With HSE, we obtain for Ba₂TlSbO₆ (R3̄) (remark: doubtful: the cell is unstable against strain in DFT) a c11 of 137.6 GPa, a c12 of 179.9 GPa, a c13 of 88.48 GPa, a c33 of 222.8 GPa and a c44 of 14.65 GPa.
Calculations on 1T-TaS2 (P-3m1) (-2.25% uniaxial strain along [11-20]) with rSCAN yield a density of states N(E) averaged over approximately EF ± 0.2 eV of 0.503 states/eV per atom and a mean Fermi speed of 5.259 10⁵ m/s.
With GGA-PBEsol, we obtain for GdNi4Ga2Al (R-3m) a cell volume per atom of 14.1 Å3/atom.
With r²SCAN, we obtain for Hf₂Nb₂B₃ (C2/m) a cell volume per atom of 14.7 Å3/atom.
With r²SCAN, we obtain for CdGd₃O (R3̄m) (ε = -3% along [0001], all other strain components zero) a net magnetic moment μ of 0.00 μB/atom.
With MACE-MPA-0 (machine-learned potential), we obtain for Ag₁₂Sn₂BiP (I4/mmm) a G_Hill of 14.03 GPa, a VRH Young's modulus of 39.48 GPa, a c11 of 85.70 GPa, a c12 of 58.40 GPa, a c13 of 65.97 GPa and a c33 of 85.27 GPa.
Calculations on Li₂Ga₂S₃Te (C2) with DFT-LDA yield a cell volume per atom of 21.3 Å3/atom.
Calculations on BaLaO₆I (P312) with HSE yield a calculated band gap of 3.78 eV.